rev-vdW-DF2//r2SCAN+rVV10 run on clean Cu(100) surface after uptake of 15.8 N atoms/nm², reaction N(g) → N(surface), 1.01 nm² slab cell (remark: r2SCAN+rVV10 missed its lab check; a rebuilt layer, which a real surface needn't reach) finished: mean energy of reaction for building up this coverage from zero = -4.30 eV
r2SCAN+rVV10 run on rearranged form of amorphous HfO2 with F, after adsorbing 6.7 HF per nm², reaction HF(g) → HF(surface, split or whole), 1.20 nm² cell (remark: not checked against measurements; a rebuilt layer, which a real surface needn't reach; one patch of a glass that a learned potential made) finished: mean energy of reaction for building up this coverage from zero = -1.32 eV, mean reaction energy between 5.0 nm⁻² and this coverage = -1.30 eV
RPBE//r2SCAN+rVV10 run on clean Al(111) surface after uptake of 10.9 Cl atoms/nm², reaction Cl(g) → Cl(surface), 0.83 nm² slab cell (remark: r2SCAN+rVV10 missed its lab check; a rebuilt layer, which a real surface needn't reach) finished: mean energy of reaction for building up this coverage from zero = -3.17 eV
HSE06//r2SCAN+rVV10 run on Si(110):H with one H on every top-layer Si atom, after uptake of 3.2 HF per nm², reaction HF(g) → HF(surface, split or whole), 1.25 nm² slab cell (remark: r2SCAN+rVV10 missed its lab check on metals; a rebuilt layer, which a real surface needn't reach) finished: mean energy of reaction for building up this coverage from zero = -0.85 eV, mean reaction energy between 2.4 nm⁻² and this coverage = -0.92 eV
r2SCAN+rVV10 run on rearranged amorphous SiO2 with free OH groups after adsorption of 4.1 HCl/nm², reaction HCl(g) → HCl(surface, split or whole), 1.45 nm² slab cell (remark: not checked against measurements; a rebuilt layer, which a real surface needn't reach; its edge-sharing tetrahedra may be unusually reactive; one patch of a glass that a learned potential made) finished: mean energy of reaction for building up this coverage from zero = -0.87 eV, mean reaction energy between 2.8 nm⁻² and this coverage = -0.49 eV
RPBE//r2SCAN+rVV10 run on rearranged form of bare β-Si3N4(0001), after replacing 2.0 N per nm² by 3 Cl each, reaction N(surface) + 3 HCl(g) → 3 Cl(surface) + NH3(g), 1.50 nm² cell (remark: not checked against measurements; a rebuilt layer, which a real surface needn't reach; its edge-sharing tetrahedra may be unusually reactive) finished: mean energy of reaction for building up this coverage from zero = -6.18 eV, mean reaction energy between 1.3 nm⁻² and this coverage = -6.61 eV